At the r²SCAN+rVV10 level, orthorhombic Ba<sub>2</sub>PdSe (barium palladium selenide) (Cmcm) shows a bulk modulus of 35 GPa.